Computed values

Calculations on Na3Ag5F8 in #166 with r2SCAN + spin-orbit coupling yield a VB spin splitting of 0.00 meV, a linear-in-k valence-band spin-splitting parameter of 0.00 eV Å, a magnitude of the conduction-band spin splitting of 0.00 meV and a conduction-band spin-splitting coefficient α of 0.00 eV Å.